According to B2GP-PLYP-D3(BJ)//ωB97X-D3(BJ), the gas-phase ion-pair formation e⁻ + CuCp(OH2) → CuCp⁻ + H2O⁺ + e⁻ (remark: not checked against measurements; a structure keeps a stray imaginary mode) has a thermodynamic threshold energy at 0 K of 12.56 eV.
At the r2SCAN-D4//ωB97X-D3(BJ) level, the gas-phase dissociative electron attachment e⁻ + Hf(NH2)2(NMe2)2 → Hf(NH2)(NMe2)2 + NH2⁻ (remark: not checked against measurements) shows a thermodynamic threshold energy at 0 K of 3.83 eV.
According to r2SCAN-D4//ωB97X-D3(BJ), Cl⁺ fragment ion production via e⁻ + InCl₂(NiPr₂) → InCl(NiPr₂) + Cl⁺ + 2e⁻ in the gas phase (remark: not checked against measurements) has a thermodynamic threshold energy at 0 K of 16.65 eV.
At the CCSD(T)//ωB97X-D3(BJ) level, electron-impact cracking of Ge(NH₂)₄ gas to Ge(NH₂)₃⁺ + NH₂ + 2e⁻ (remark: not checked against measurements) shows a thermodynamic threshold energy at 0 K of 9.88 eV.
At the B2GP-PLYP-D3(BJ)//ωB97X-D3(BJ) level, the gas-phase ion-pair formation e⁻ + Sn(iPr)(NMe2)3 → Sn(iPr)(NMe2)2⁺ + NMe2⁻ + e⁻ (remark: not checked against measurements) shows a thermodynamic threshold energy at 0 K of 7.95 eV.
According to ωB97M-V//ωB97X-D3(BJ), the gas-phase dissociative ionization e⁻ + TeMe(NHMe) → Te(NHMe)⁺ + CH3 + 2 e⁻ (remark: not checked against measurements; a ground state's spin is unsure; spin-contaminated) has a thermodynamic threshold energy at 0 K of 9.90 eV.
At the r2SCAN-D4//ωB97X-D3(BJ) level, the TeCl + O⁻ channel of DEA to gaseous TeOCl (remark: not checked against measurements) shows a thermodynamic threshold energy at 0 K of 2.37 eV.
At the B2GP-PLYP-D3(BJ)//ωB97X-D3(BJ) level, the gas-phase dissociative ionization e⁻ + SiMe2(SiH3) → SiMe(SiH3) + CH3⁺ + 2 e⁻ (remark: not checked against measurements) shows a thermodynamic threshold energy at 0 K of 12.63 eV.
According to r2SCAN-D4//ωB97X-D3(BJ), O-atom loss on electron ionization of gaseous GeO(OH) (products: Ge(OH)⁺ + O + 2 e⁻) (remark: not checked against measurements) has a thermodynamic threshold energy at 0 K of 11.31 eV.
According to PBE0-D3(BJ)//ωB97X-D3(BJ), the gas-phase dissociative electron attachment e⁻ + Cu(nacnac)(NH3) → Cu(NH3)⁻ + nacnac (nacnac: N,N'-dimethyl-2,4-pentanediiminato) (remark: not checked against measurements) has a thermodynamic threshold energy at 0 K of 3.27 eV.
According to CCSD(T)//ωB97X-D3(BJ), the gas-phase dissociative electron attachment e⁻ + CoI2 → CoI + I⁻ (remark: not checked against measurements) has a thermodynamic threshold energy at 0 K of 0.05 eV.
According to CCSD(T)//ωB97X-D3(BJ), the gas-phase ion-pair formation e⁻ + SiH3(OtBu) → SiH3⁻ + OtBu⁺ (rearranged) + e⁻ (remark: not checked against measurements) has a thermodynamic threshold energy at 0 K of 9.34 eV.
According to r2SCAN-D4//ωB97X-D3(BJ), dissociative electron ionisation of an isolated GeF molecule into Ge⁺, neutral F and 2 outgoing electrons (remark: not checked against measurements) has a thermodynamic threshold energy at 0 K of 13.28 eV.
At the PBE0-D3(BJ)//ωB97X-D3(BJ) level, F⁻ formation from gaseous SiH₂FBr by electron-induced ion-pair dissociation, leaving SiH₂Br⁺ (remark: not checked against measurements) shows a thermodynamic threshold energy at 0 K of 10.91 eV.
At the r2SCAN-D4//ωB97X-D3(BJ) level, the gas-phase dissociative electron attachment e⁻ + Au(CNMe) → Au⁻ + CNMe (CNMe: methyl isocyanide) (remark: not checked against measurements) shows a thermodynamic threshold energy at 0 K of -0.91 eV.
At the r2SCAN-D4//ωB97X-D3(BJ) level, the gas-phase dissociative electron attachment e⁻ + In(OiPr) → In + OiPr⁻ (remark: not checked against measurements) shows a thermodynamic threshold energy at 0 K of 1.70 eV.